Formula  Symmetry  Functional  Result
YFe₄Ge₆  I4̄2m  r2SCAN meta-GGA  intraband plasma frequency 0.51 eV; r.m.s. Fermi speed 1.39 ×10⁵ m/s; product of resistivity and mean free path 283 ×10⁻¹⁶ Ω m²; minimum unscreened plasma frequency 0.43 eV; ħω_p (max) 0.54 eV; product of bulk resistivity and mean free path (ρ_0λ) along the optimal axis 250 ×10⁻¹⁶ Ω m²
Ba₅Ir₂  C2/c  r2SCAN meta-GGA  intraband plasma frequency 1.73 eV; r.m.s. Fermi speed 2.72 ×10⁵ m/s; product of resistivity and mean free path 46.9 ×10⁻¹⁶ Ω m²; minimum unscreened plasma frequency 1.59 eV; ħω_p (max) 1.95 eV; product of bulk resistivity and mean free path (ρ_0λ) along the optimal axis 37.1 ×10⁻¹⁶ Ω m²
Ni₂Pd₈Cu  C2/m  r2SCAN meta-GGA  intraband plasma frequency 4.44 eV; r.m.s. Fermi speed 3.90 ×10⁵ m/s; product of resistivity and mean free path 13.0 ×10⁻¹⁶ Ω m²; minimum unscreened plasma frequency 4.29 eV; ħω_p (max) 4.71 eV; product of bulk resistivity and mean free path (ρ_0λ) along the optimal axis 12.2 ×10⁻¹⁶ Ω m²
TiIrTe4  P2/m  r2SCAN+rVV10  intraband plasma frequency 2.52 eV; r.m.s. Fermi speed 3.65 ×10⁵ m/s; product of resistivity and mean free path 30.6 ×10⁻¹⁶ Ω m²; minimum unscreened plasma frequency 1.22 eV; ħω_p (max) 3.71 eV; product of bulk resistivity and mean free path (ρ_0λ) along the optimal axis 16.2 ×10⁻¹⁶ Ω m²
LiLaZn₂Ge₂  P3̄m1  r2SCAN meta-GGA  intraband plasma frequency 2.48 eV; r.m.s. Fermi speed 6.81 ×10⁵ m/s; product of resistivity and mean free path 56.5 ×10⁻¹⁶ Ω m²; minimum unscreened plasma frequency 2.15 eV; ħω_p (max) 3.03 eV; product of bulk resistivity and mean free path (ρ_0λ) along the optimal axis 39.1 ×10⁻¹⁶ Ω m²
Ca2RhO4  Pbam  r2SCAN meta-GGA  intraband plasma frequency 0.78 eV; r.m.s. Fermi speed 1.39 ×10⁵ m/s; product of resistivity and mean free path 117 ×10⁻¹⁶ Ω m²; minimum unscreened plasma frequency 0.32 eV; ħω_p (max) 1.05 eV; product of bulk resistivity and mean free path (ρ_0λ) along the optimal axis 69.1 ×10⁻¹⁶ Ω m²
TaCo₄Pd  F4̄3m  r2SCAN meta-GGA  intraband plasma frequency 3.73 eV; r.m.s. Fermi speed 2.51 ×10⁵ m/s; product of resistivity and mean free path 10.3 ×10⁻¹⁶ Ω m²; degree of transport spin polarisation 31 %
Y₃Au₄Sn₂Si₂  Immm  r2SCAN meta-GGA  intraband plasma frequency 2.70 eV; r.m.s. Fermi speed 4.71 ×10⁵ m/s; product of resistivity and mean free path 37.2 ×10⁻¹⁶ Ω m²; minimum unscreened plasma frequency 1.74 eV; ħω_p (max) 3.93 eV; product of bulk resistivity and mean free path (ρ_0λ) along the optimal axis 19.7 ×10⁻¹⁶ Ω m²
MgPd₂Au₅  Pbam  r2SCAN meta-GGA  intraband plasma frequency 5.30 eV; r.m.s. Fermi speed 9.11 ×10⁵ m/s; product of resistivity and mean free path 16.8 ×10⁻¹⁶ Ω m²; minimum unscreened plasma frequency 5.13 eV; ħω_p (max) 5.47 eV; product of bulk resistivity and mean free path (ρ_0λ) along the optimal axis 15.5 ×10⁻¹⁶ Ω m²
MgHf₄S₈  C2/m  r2SCAN meta-GGA  intraband plasma frequency 3.22 eV; r.m.s. Fermi speed 5.00 ×10⁵ m/s; product of resistivity and mean free path 24.6 ×10⁻¹⁶ Ω m²; minimum unscreened plasma frequency 0.76 eV; ħω_p (max) 3.97 eV; product of bulk resistivity and mean free path (ρ_0λ) along the optimal axis 16.0 ×10⁻¹⁶ Ω m²
Ti₄InSb  C2/m  r2SCAN meta-GGA  intraband plasma frequency 2.39 eV; r.m.s. Fermi speed 2.18 ×10⁵ m/s; product of resistivity and mean free path 21.4 ×10⁻¹⁶ Ω m²; minimum unscreened plasma frequency 1.89 eV; ħω_p (max) 3.03 eV; product of bulk resistivity and mean free path (ρ_0λ) along the optimal axis 14.9 ×10⁻¹⁶ Ω m²
Rh₃AgZn₄  P4/mmm  r2SCAN meta-GGA  intraband plasma frequency 5.39 eV; r.m.s. Fermi speed 8.31 ×10⁵ m/s; product of resistivity and mean free path 14.3 ×10⁻¹⁶ Ω m²; minimum unscreened plasma frequency 5.23 eV; ħω_p (max) 5.47 eV; product of bulk resistivity and mean free path (ρ_0λ) along the optimal axis 14.0 ×10⁻¹⁶ Ω m²
Sr₄InSi₃  Pmm2  r2SCAN meta-GGA  intraband plasma frequency 2.18 eV; r.m.s. Fermi speed 5.03 ×10⁵ m/s; product of resistivity and mean free path 54.4 ×10⁻¹⁶ Ω m²; minimum unscreened plasma frequency 0.38 eV; ħω_p (max) 2.90 eV; product of bulk resistivity and mean free path (ρ_0λ) along the optimal axis 28.1 ×10⁻¹⁶ Ω m²
NiPdVSe4  Imma  r2SCAN meta-GGA  intraband plasma frequency 2.46 eV; r.m.s. Fermi speed 3.31 ×10⁵ m/s; product of resistivity and mean free path 29.7 ×10⁻¹⁶ Ω m²; minimum unscreened plasma frequency 2.30 eV; ħω_p (max) 2.66 eV; product of bulk resistivity and mean free path (ρ_0λ) along the optimal axis 24.4 ×10⁻¹⁶ Ω m²
Pd₂InSi  Pmmn  r2SCAN meta-GGA  intraband plasma frequency 5.62 eV; r.m.s. Fermi speed 8.68 ×10⁵ m/s; product of resistivity and mean free path 14.1 ×10⁻¹⁶ Ω m²; minimum unscreened plasma frequency 4.72 eV; ħω_p (max) 6.26 eV; product of bulk resistivity and mean free path (ρ_0λ) along the optimal axis 12.2 ×10⁻¹⁶ Ω m²
LaAl  Cmcm  r2SCAN meta-GGA  intraband plasma frequency 2.52 eV; r.m.s. Fermi speed 4.38 ×10⁵ m/s; product of resistivity and mean free path 35.6 ×10⁻¹⁶ Ω m²; minimum unscreened plasma frequency 1.92 eV; ħω_p (max) 2.99 eV; product of bulk resistivity and mean free path (ρ_0λ) along the optimal axis 26.0 ×10⁻¹⁶ Ω m²
YScS  P3m1  r2SCAN meta-GGA  intraband plasma frequency 1.76 eV; r.m.s. Fermi speed 2.29 ×10⁵ m/s; product of resistivity and mean free path 37.7 ×10⁻¹⁶ Ω m²; minimum unscreened plasma frequency 1.10 eV; ħω_p (max) 2.01 eV; product of bulk resistivity and mean free path (ρ_0λ) along the optimal axis 28.9 ×10⁻¹⁶ Ω m²
BaYPd₂In₄  Amm2  r2SCAN meta-GGA  intraband plasma frequency 3.20 eV; r.m.s. Fermi speed 4.66 ×10⁵ m/s; product of resistivity and mean free path 24.1 ×10⁻¹⁶ Ω m²; minimum unscreened plasma frequency 2.95 eV; ħω_p (max) 3.43 eV; product of bulk resistivity and mean free path (ρ_0λ) along the optimal axis 21.8 ×10⁻¹⁶ Ω m²
La₂AgAu₂  P4/mbm  r2SCAN meta-GGA  intraband plasma frequency 3.90 eV; r.m.s. Fermi speed 4.29 ×10⁵ m/s; product of resistivity and mean free path 14.8 ×10⁻¹⁶ Ω m²; minimum unscreened plasma frequency 3.71 eV; ħω_p (max) 3.99 eV; product of bulk resistivity and mean free path (ρ_0λ) along the optimal axis 14.4 ×10⁻¹⁶ Ω m²
V₆PtGa₅  Immm  r2SCAN meta-GGA  intraband plasma frequency 3.03 eV; r.m.s. Fermi speed 3.81 ×10⁵ m/s; product of resistivity and mean free path 22.0 ×10⁻¹⁶ Ω m²; minimum unscreened plasma frequency 2.81 eV; ħω_p (max) 3.28 eV; product of bulk resistivity and mean free path (ρ_0λ) along the optimal axis 18.8 ×10⁻¹⁶ Ω m²
La₃Au₄Zn₇  C2/m  r2SCAN meta-GGA  intraband plasma frequency 3.38 eV; r.m.s. Fermi speed 4.38 ×10⁵ m/s; product of resistivity and mean free path 20.5 ×10⁻¹⁶ Ω m²; minimum unscreened plasma frequency 2.67 eV; ħω_p (max) 4.27 eV; product of bulk resistivity and mean free path (ρ_0λ) along the optimal axis 13.8 ×10⁻¹⁶ Ω m²
Sc₅RuIr₄  P4/mmm  r2SCAN meta-GGA  intraband plasma frequency 4.38 eV; r.m.s. Fermi speed 7.73 ×10⁵ m/s; product of resistivity and mean free path 20.7 ×10⁻¹⁶ Ω m²; minimum unscreened plasma frequency 4.00 eV; ħω_p (max) 4.55 eV; product of bulk resistivity and mean free path (ρ_0λ) along the optimal axis 18.8 ×10⁻¹⁶ Ω m²
Sc₂Pt₃Sn  P3̄m1  r2SCAN meta-GGA  intraband plasma frequency 3.73 eV; r.m.s. Fermi speed 4.54 ×10⁵ m/s; product of resistivity and mean free path 17.2 ×10⁻¹⁶ Ω m²; minimum unscreened plasma frequency 3.64 eV; ħω_p (max) 3.77 eV; product of bulk resistivity and mean free path (ρ_0λ) along the optimal axis 16.9 ×10⁻¹⁶ Ω m²
Y₂Pt₂Si₃  Cmcm  r2SCAN meta-GGA  intraband plasma frequency 2.56 eV; r.m.s. Fermi speed 3.56 ×10⁵ m/s; product of resistivity and mean free path 30.7 ×10⁻¹⁶ Ω m²; minimum unscreened plasma frequency 1.92 eV; ħω_p (max) 3.14 eV; product of bulk resistivity and mean free path (ρ_0λ) along the optimal axis 21.5 ×10⁻¹⁶ Ω m²
Sr₂AuGaP  P2₁/m  r2SCAN+rVV10  intraband plasma frequency 2.63 eV; r.m.s. Fermi speed 4.56 ×10⁵ m/s; product of resistivity and mean free path 37.1 ×10⁻¹⁶ Ω m²; minimum unscreened plasma frequency 1.26 eV; ħω_p (max) 3.99 eV; product of bulk resistivity and mean free path (ρ_0λ) along the optimal axis 19.6 ×10⁻¹⁶ Ω m²
Fe₃Ni₄Pt₄  Immm  r2SCAN meta-GGA  intraband plasma frequency 5.44 eV; r.m.s. Fermi speed 4.48 ×10⁵ m/s; product of resistivity and mean free path 9.94 ×10⁻¹⁶ Ω m²; minimum unscreened plasma frequency 4.58 eV; ħω_p (max) 6.60 eV; product of bulk resistivity and mean free path (ρ_0λ) along the optimal axis 5.79 ×10⁻¹⁶ Ω m²
SrPt2SnSb  P21/m  r2SCAN meta-GGA  intraband plasma frequency 4.70 eV; r.m.s. Fermi speed 6.98 ×10⁵ m/s; product of resistivity and mean free path 16.3 ×10⁻¹⁶ Ω m²; minimum unscreened plasma frequency 3.88 eV; ħω_p (max) 5.11 eV; product of bulk resistivity and mean free path (ρ_0λ) along the optimal axis 13.5 ×10⁻¹⁶ Ω m²
LiRuO₂  Pnnm  r2SCAN meta-GGA  intraband plasma frequency 3.72 eV; r.m.s. Fermi speed 3.48 ×10⁵ m/s; product of resistivity and mean free path 13.8 ×10⁻¹⁶ Ω m²; minimum unscreened plasma frequency 2.29 eV; ħω_p (max) 5.49 eV; product of bulk resistivity and mean free path (ρ_0λ) along the optimal axis 7.53 ×10⁻¹⁶ Ω m²
Sc₅Ni₂  C2/c  r2SCAN meta-GGA  intraband plasma frequency 1.76 eV; r.m.s. Fermi speed 1.39 ×10⁵ m/s; product of resistivity and mean free path 24.1 ×10⁻¹⁶ Ω m²; minimum unscreened plasma frequency 1.48 eV; ħω_p (max) 1.96 eV; product of bulk resistivity and mean free path (ρ_0λ) along the optimal axis 20.5 ×10⁻¹⁶ Ω m²
DyFe₂B₂  I4/mmm  r2SCAN meta-GGA  intraband plasma frequency 3.56 eV; r.m.s. Fermi speed 4.13 ×10⁵ m/s; product of resistivity and mean free path 19.1 ×10⁻¹⁶ Ω m²; minimum unscreened plasma frequency 3.32 eV; ħω_p (max) 4.00 eV; product of bulk resistivity and mean free path (ρ_0λ) along the optimal axis 18.3 ×10⁻¹⁶ Ω m²
NaPdPb  Fmmm  r2SCAN meta-GGA  intraband plasma frequency 4.53 eV; r.m.s. Fermi speed 6.61 ×10⁵ m/s; product of resistivity and mean free path 17.3 ×10⁻¹⁶ Ω m²; minimum unscreened plasma frequency 3.50 eV; ħω_p (max) 5.68 eV; product of bulk resistivity and mean free path (ρ_0λ) along the optimal axis 12.1 ×10⁻¹⁶ Ω m²
W₂Co₃Rh₃  P6̄m2  r2SCAN meta-GGA  intraband plasma frequency 2.96 eV; r.m.s. Fermi speed 2.81 ×10⁵ m/s; product of resistivity and mean free path 18.7 ×10⁻¹⁶ Ω m²; minimum unscreened plasma frequency 2.76 eV; ħω_p (max) 3.05 eV; product of bulk resistivity and mean free path (ρ_0λ) along the optimal axis 18.5 ×10⁻¹⁶ Ω m²